Calculated properties

Compound	Symmetry	System	Method	Remark	Result
Ag₂MgSiSe₄	I4̄2m, tetragonal	-	HSE	-	calculated minimum direct band gap 1.83 eV
Ag₃F₈	P2₁/c, monoclinic	-	r²SCAN	-	G 12 GPa; Young's modulus E 32 GPa
ZrSn₂O₆	P3̄1m, trigonal	copper interstitial	r2SCAN, against HSE06's band edges	-	donor level below the CBM 0.92 eV; depth of the defect's deepest level from the nearer band edge 1.84 eV; acceptor ionization energy 4.09 eV
Sr3PbCl8	I4/mmm	-	HSE	-	calculated band gap 5.42 eV
AgSbTe	C2/m, monoclinic	(100) surface	the study of adsorption in HSE06 (starting from r2SCAN+rVV10's structures)	-	E_ads(H) from HSE06 0.63 eV
TiWNi₆	P6̄m2, hexagonal	-	r²SCAN	-	compression modulus 242 GPa
jacobsite (Mn ferrite)	-	(110) surface	r2SCAN+U	-	γ_surf 1.57 J/m²
α-magnesium silver antimonide	-	-	r2SCAN+rVV10, harmonic	-	minimum optical phonon frequency at q = 0 (r2SCAN, imaginary given as negative) 20 1/cm; r2SCAN frequency of the highest-lying Γ phonon before the LO-TO correction 251 1/cm; ω_min at cell-doubling q-points (r2SCAN, negative if imaginary) 28 1/cm; r2SCAN imaginary soft-mode frequency (most negative value, 0 if none) 0 1/cm; maximum phonon wavenumber at the r2SCAN level 251 1/cm; average phonon frequency (r2SCAN) 125 1/cm
Sn₅W₈O₂₂	P6₃/m, hexagonal	-	r2SCAN+U	-	formation energy per atom -1.84 eV per atom
Ta2NiSe5	Cmcm	-	r2SCAN+rVV10	-	energy per unit area required to peel a layer from the bulk 20.3 meV/Å²; non-dispersion part of the exfoliation energy 4.21 meV/Å²
Fe₅Ni₆Si	Pmmm, orthorhombic	-	r²SCAN	-	max. atomic moment 2.98 μ_B; magnetisation μ0M 1.52 T; unsigned degree of spin polarisation at EF 53 %; energy change from FM to the most stable non-FM ordering 13 meV per magnetic atom
Ag₂CdSnSeS₃	Cm, monoclinic	-	DD-RSH-CAM with spin-orbit coupling	-	calculated band gap 1.48 eV
MgVO₃	P1̄, triclinic	element: Li	r²SCAN	-	average binding energy of interstitial Li 1.69 eV; V_avg for Li intercalation 1.69 V; volume expansion upon Li insertion 4.1 %; lithium atoms accommodated per host formula unit 0.5; energy above competing phases after full Li insertion 68 meV per atom
C₃AsN₃F₈	C2/c, monoclinic	(203̄) surface	r2SCAN+rVV10	perhaps lowered by a distortion	γ_surf 0.14 J/m²
Tl₉HoTe₆	I4/m, tetragonal	(121) surface	r2SCAN+rVV10	perhaps lowered by a distortion	γ_surf 0.37 J/m²
Zr₄CN₃	R3̄m, rhombohedral	boron interstitial	r²SCAN	-	change in total magnetic moment of the cell on adding one B atom 0.00 μ_B